Simulation summary

BaGa2Te4 (Cccm) | DFT-LDA | calculated bandgap energy: 0.56 eV
In8PAs6Sb (Fmm2), neutral In monovacancy (next to 4 As), 32 atoms/cell | r²SCAN | calculated widest gap in the density of states around EF: 0.314 eV | calculated HOMO-LUMO energy gap ΔEHL: 0.000 eV
NaLiZnSe2 (C2/m) | GGA-PBEsol | V/N: 21.7 Å^3/atom
ZrTa3Al2C2 (P3m1) | MACE-MPA-0 (machine-learned potential) | elastic stiffness constant C44: 111.4 GPa | Poisson's ratio (Hill): 0.255 | speed of sound (longitudinal, polycrystalline): 5.673 km s⁻¹ | isotropic aggregate VS: 3.254 km s⁻¹ | Debye characteristic temperature from elastic data: 436.6 K
Sc4C2F3, P substituting for C in a sheet, 1 in every 8 substituted | GGA-PBEsol | density of states within about 0.4 eV of the Fermi energy: 0.305 states/eV per atom
Pd8GaTe2(100) slab (P-1), slab thickness = 8.1 Å | PET-OMAD-S (machine-learned potential) (remark: doubtful: the cells may differ in a second way, such as a distortion that only some of them made, so their differences needn't come from the stated change) | γ_surf: 1.13 J/m2
Heusler UNi2Sn(110) slab, slab thickness = 4.5 Å | PBEsol+SOC | workfunction: 3.60 eV
Cs2RbGaF6 (Fm-3m) | HSE | calculated bandgap energy: 8.32 eV
CuAlTe2 (P3m1) | GGA-PBEsol | G_Hill: 18.73 GPa | Young's modulus (Voigt–Reuss–Hill average): 50.45 GPa | elastic stiffness constant C11: 80.06 GPa | elastic stiffness constant C12: 49.57 GPa | elastic stiffness constant C13: 31.19 GPa | elastic stiffness constant C33: 110.2 GPa
Ca3HfZr2N6(100) slab (C2/m), slab thickness = 21.1 Å | HSEsol | calculated bandgap energy: 1.38 eV
MgAg2TeSe4 (Imma) | GGA-PBEsol | density of states within about 0.4 eV of the Fermi energy: 0.352 states/eV per atom | G_Hill: 24.47 GPa | Young's modulus (Voigt–Reuss–Hill average): 65.96 GPa | Poisson's ratio (Hill): 0.347 | speed of sound (longitudinal, polycrystalline): 3.990 km s⁻¹ | isotropic aggregate VS: 1.929 km s⁻¹
BaMn2PAs (I4mm), Al substituting for Mn, 1 in every 10 substituted | r2SCAN+rVV10 | electron spin polarization in an energy window around EF: -29.60 % | total magnetic moment per cell: 40.73 μB | maximum spin magnetic moment on a single atom: 4.167 μB